compound	case	theory	result
saddle point for the gas-phase MoO(CH3O)3Cl + CH3OH → MoO(CH3O)4 + HCl protonolysis reaction	singlet reaction channel	ωB97X-D3(BJ)	Mo···Cl separation in the bond undergoing cleavage 3.32 Å; MBO(Mo–Cl) for the breaking bond 0.20; H···O separation in the bond undergoing cleavage 1.40 Å; MBO(H–O) for the breaking bond 0.21; r(Mo–O) for the bond being formed 2.00 Å; Mo–O Mayer bond order (forming bond) 0.66
gas-phase formation of MoH2Cl3 and AlH2Cl from MoHCl4 and AlH3 via ligand exchange	-	ωB97X-D3(BJ)	distance between the Mo and Cl atoms of the reacting bond in the first reactant 2.26 Å; Mo-Cl Mayer BO (reacting bond, reactant 1) 1.12; Mo partial charge in the first reactant (Hirshfeld scheme) 0.61 e; length of the aluminum–hydrogen bond that reacts in the second reactant 1.59 Å; second-reactant Mayer bond order for the Al–H bond that undergoes reaction 0.95; Hirshfeld charge of the aluminum atom in the second reactant 0.49 e
gas-phase formation of Mo(CH3)4Cl and Al(CH3)2Cl from Mo(CH3)3Cl2 and Al(CH3)3 via ligand exchange	-	ωB97X-D3(BJ)	distance between the Mo and Cl atoms of the reacting bond in the first reactant 2.30 Å; Mo-Cl Mayer BO (reacting bond, reactant 1) 1.14; Mo partial charge in the first reactant (Hirshfeld scheme) 0.69 e; length of the aluminum–carbon bond that reacts in the second reactant 1.96 Å; second-reactant Mayer bond order for the Al–C bond that undergoes reaction 1.05; Hirshfeld charge of the aluminum atom in the second reactant 0.59 e
the gas-phase protolysis Mo((CH3)3CN)2Cl2 + HI → Mo((CH3)3CN)2ClI + HCl	-	ωB97X-D3(BJ)	distance between the Mo and Cl atoms of the reacting bond in the first reactant 2.29 Å; Mo-Cl Mayer BO (reacting bond, reactant 1) 0.93; Mo partial charge in the first reactant (Hirshfeld scheme) 0.70 e; length of the hydrogen–iodine bond that reacts in the second reactant 1.61 Å; second-reactant Mayer bond order for the H–I bond that undergoes reaction 0.99
transition state for the gas-phase ligand-exchange reaction MoO2Cl2 + Ga(CH3)3 → MoO2(CH3)Cl + Ga(CH3)2Cl	singlet reaction channel	ωB97X-D3(BJ)	Mo···Cl separation in the bond undergoing cleavage 2.26 Å; MBO(Mo–Cl) for the breaking bond 1.04; Ga···C separation in the bond undergoing cleavage 2.03 Å; MBO(Ga–C) for the breaking bond 0.80; r(Mo–C) for the bond being formed 2.91 Å; Mo–C Mayer bond order (forming bond) 0.28
intermediate in the gas-phase ligand-exchange reaction Mo(CH3)2Cl2 + Al(CH3)3 → Mo(CH3)3Cl + Al(CH3)2Cl	multiplicity = 3, bonds present: both old and new	ωB97X-D3(BJ)	r_Mo–Cl (bond cleaved in the reaction) 2.53 Å; Mo-Cl Mayer bond order (bond broken by the reaction) 0.54; r_Al–C (bond cleaved in the reaction) 2.19 Å; Al-C Mayer bond order (bond broken by the reaction) 0.44; r_Mo–C (bond formed during the reaction) 2.21 Å; Mayer bond order for the molybdenum–carbon bond established in the course of the reaction 0.77